compound  symmetry  case  functional  remark  result
pristine Si(001)(2×1)  -  band of the bend of SiH bonded to three Si (2 modes per cell) at the reacting site after the step SiH3CH3(g) → SiH2CH3* + H* (at the two atoms of one dimer (bare Si and bare Si)), supercell cross-section 2.4 nm²  r²SCAN+rVV10  the product may have lower forms  harmonic wavenumber (intensity-weighted mean) 619 cm-1; harmonic wavenumber with D in place of H 465 cm-1
α-quartz SiO2  P3221  vanadium (V, which isn't a vacancy) on Si's site, charge -1, spin 1, about C2 symmetry  HSE  -  net spin on all the O atoms 0.17 electrons; net spin on all the Si atoms 0.02 electrons; net spin on all the V atoms 1.82 electrons